First-principles data

According to HSE06 ΔSCF on r²SCAN geometries, an In atom (neighbours O at 2.07, 2.17, 2.18, 2.23, 2.26 and 2.35 Å; nearest metal Zn at 3.17 Å; 2.71 Å from the defect) at interstitial H (charge +1; as a hydroxyl; nearest metals In at 2.6 Å, In at 2.6 Å, In at 2.7 Å, Ga at 2.8 Å and In at 3.0 Å) in non-crystalline In–Ga–Zn oxide with [In]:[Ga]:[Zn] = 4:2:3 (remark: not checked against measurements; a learned potential made the glass; without the cell's charged background, about 0.2 eV higher per unit of positive charge) has a core-level In 3d binding-energy shift (relative to its element's mean in the defect-free film) of 0.28 eV.